First-principles data

1. CoNi2Si3Ge3 (Imm2, No. 44): DFT (LDA) (remark: doubtful: it includes the strain energy of another functional's geometry) formation energy -0.3 eV per atom
2. Hf3SSe5 (P3m1, No. 156), neutral interstitial H, 36 atoms per supercell, pure elements as reference: PBE+D3(BJ) formation energy 0.8 eV